DFT results

r²SCAN gives the (101) face of OsK2O2Cl4 in I4/mmm (21.7 Å film) a surface energy per unit area of 0.07 J/m². PET-MAD-S 1.6 (machine-learned potential) predicts that the (11-20) surface of Ba2AuSi in R3m (4.4 Å film) has a surface energy per unit area of 0.55 J/m². PBEsol gives the (001) face of Nb2Ti3 in I4/mmm (21.8 Å film) a surface energy per unit area of 1.80 J/m². PBEsol gives the (001) face of NbVO4 in I41/a (10.1 Å film) (remark: doubtful: the cells may differ in a second way, such as a distortion that only some of them made, so their differences needn't come from the stated change) a surface energy per unit area of 0.31 J/m². PET-OMat-S (machine-learned potential) predicts that the (111) face of L12 NiFe3 (4.0 Å film) has a surface energy per unit area of 2.20 J/m². LDA gives the (110) face of CoMn2V in Fm-3m (6.0 Å film) (remark: doubtful: it includes the strain energy of another functional's geometry) a surface energy per unit area of 3.31 J/m². HSE06 predicts that the (0001) face of hexagonal Pt3Zr (20.8 Å film) (remark: doubtful: it includes the strain energy of another functional's geometry) has a surface energy per unit area of 2.04 J/m². MACE-MPA-0 (machine-learned potential) predicts that the (11-20) face of SnPt2U in P63/mmc (8.3 Å film) has a surface energy per unit area of 1.10 J/m². HSE06 gives the (100) face of Fe4ScAs2 in P42/mnm (6.9 Å film) (remark: doubtful: it includes the strain energy of another functional's geometry) a surface energy per unit area of 1.31 J/m². r²SCAN predicts that the (110) surface of Ag2CdSiS2Se2 in Fmm2 (14.1 Å film) has a surface energy per unit area of 0.62 J/m². PET-OMat-S (machine-learned potential) gives the (010) surface of InAl2AsSb2 in Imm2 (12.9 Å film) a surface energy per unit area of 0.51 J/m². PET-MAD-S 1.6 (machine-learned potential) predicts that the (101) surface of BaAg4Zn4 in I4/m (8.1 Å film) (remark: doubtful: the cell, or its vacuum, may be too small for this result) has a surface energy per unit area of 0.82 J/m².